First-principles data

## Co solute at the (20-21)[1-210] symmetrical tilt grain boundary in hcp Ru, 0.72 nm² per solute atom
r²SCAN results
remark: not checked against measurements; the host has moments that may be an artifact
FS segregation energy with the solute in its most stable site on either fracture surface, substitutional site in bulk Ru as zero (negative = bound): -0.75 eV